First-principles data

- Fe6Ni2PdPt (space group P4mm), (1 1 0) slab, t_film = 3.7 Å: AM05 net magnetic moment μ 2.02 μB per atom
- Bi2Ni4Sb2Zr3 (space group Fmm2), vanadium replacing zirconium (site 2 of 2), site fraction 1/9: r²SCAN a 8.619 Å, cell parameter along the b axis 8.633 Å, unit-cell edge length c 12.16 Å, average distance from the impurity site to the 4 nearest atoms 2.520 Å, ΔV/V (per-atom volumes) -1.055 %
- Ca3HfN6Zr2 (space group C2/m), (1 0 0) slab, t_film = 7.0 Å: vdW-DF3-opt2 electron affinity χ 2.76 eV
- Ba2Pt2In (space group C2/c): BEEF-vdW (remark: doubtful: it includes the strain energy of another functional's geometry) ΔH_f -0.77 eV/atom